First-principles data

Formula & Symmetry & Method & Total magnetic moment per atom [μB per atom] \\
\hline
NiPd$_{4}$In$_{5}$ & P4/mmm, tetragonal & r²SCAN & 0.00 \\